First-principles data

formula	method	remark	ΔZPE of the barrier for passing through the sheet, from the landing site [eV]
isolated F atom on free-standing pristine single-layer 1H-WSe2	r2SCAN+rVV10	the atom probably desorbs more easily than it passes	0.01